| crystal | symmetry | system | functional | strain energy E_s [meV atom⁻¹] | uniaxial stress (+ tensile, − compressive) [GPa] |
|---|---|---|---|---|---|
| HgP2 | Pna21, No. 33 | under uniaxial strain of +1.5% in the [001] direction, other dimensions fixed | optB88-vdW | 1.472 | 1.339 |